Calculated properties

Task: estimate the r²SCAN+U result for orthorhombic Mn1 O3 Si1 (Pbcn, No. 60).
Answer: m$_{e}$* 0.46 m₀

Q: What does r²SCAN+rVV10 give for triclinic Cs2 O2 Pb1 (P$\bar{1}$, No. 2)?
A: The m$_{e}$* is 0.79 m₀.

Task: estimate the r²SCAN result for triclinic Ca2 O10 Si2 Ti1 Zr1 (P$\bar{1}$, No. 2).
Answer: m$_{e}$* 6.10 m₀

Task: estimate the r²SCAN+rVV10 result for orthorhombic Br3 K2 Rb1 (Immm, No. 71).
Answer: m$_{e}$* 0.39 m₀

Task: estimate the r²SCAN+U result for monoclinic Li2 Ni2 O6 Pd1 (C2/m, No. 12).
Answer: m$_{e}$* 2.00 m₀

Q: What does r²SCAN give for orthorhombic Ga1 Na1 O1 Se1 (Pmc2$_{1}$, No. 26)?
A: The m$_{e}$* is 0.26 m₀.

Q: What does r²SCAN give for KLiHg2F8 (P-1)?
A: The m$_{e}$* is 38.00 m₀.

Q: What does r²SCAN give for RaMnPoO6 (P312)?
A: The m$_{e}$* is 0.97 m₀.

Q: What does r²SCAN+rVV10 give for tetragonal Cu2 I4 Li1 Na1 (I$\bar{4}$2m, No. 121)?
A: The m$_{e}$* is 0.27 m₀.

Q: What does r²SCAN+rVV10 give for triclinic C$_{16}$H$_{13}$Cl (P$\bar{1}$, No. 2)?
A: The m$_{e}$* is 3.90 m₀.

Task: estimate the r²SCAN result for monoclinic Ag2 As2 O7 (C2/c, No. 15).
Answer: m$_{e}$* 3.00 m₀

Q: What does r²SCAN+U+rVV10 give for monoclinic Cl5 Mn1 Sc1 (C2/c, No. 15)?
A: The m$_{e}$* is 3.20 m₀.

Task: estimate the r²SCAN result for tetragonal Al1 Ga1 Se2 (I4/mcm, No. 140).
Answer: m$_{e}$* 0.33 m₀

Task: estimate the r²SCAN+rVV10 result for C10H4Cl8N2Zn (P42nm).
Answer: m$_{e}$* 4.30 m₀

Task: estimate the r²SCAN+rVV10 result for RbAgH2Br4 (I222).
Answer: m$_{e}$* 0.38 m₀

Q: What does r²SCAN+rVV10 give for monoclinic Cs2 Nb1 S2 Se1 (C2/m, No. 12)?
A: The m$_{e}$* is 1.70 m₀.

Q: What does r²SCAN+rVV10 give for CsNaCuAs (P21/m)?
A: The m$_{e}$* is 0.26 m₀.

Q: What does r²SCAN+rVV10 give for triclinic C$_{32}$H$_{24}$N$_{2}$O$_{2}$ (P$\bar{1}$, No. 2)?
A: The m$_{e}$* is 5.30 m₀.

Task: estimate the r²SCAN result for monoclinic Li3 Mg2 Np1 S6 (C2/m, No. 12).
Answer: m$_{e}$* 6.50 m₀

Task: estimate the r²SCAN+rVV10 result for SmInSnBr6 (P312).
Answer: m$_{e}$* 2.00 m₀

Task: estimate the r²SCAN+U result for Hg3UTe2Br6 (C2/m).
Answer: m$_{e}$* 11.00 m₀

Task: estimate the r²SCAN+rVV10 result for CrSI (Pmmn).
Answer: m$_{e}$* 0.78 m₀

Task: estimate the r²SCAN+rVV10 result for monoclinic K2 Np1 Se3 (C2/m, No. 12).
Answer: m$_{e}$* 32.00 m₀

Q: What does r²SCAN+rVV10 give for MgSbO2Cl (P21/m)?
A: The m$_{e}$* is 0.86 m₀.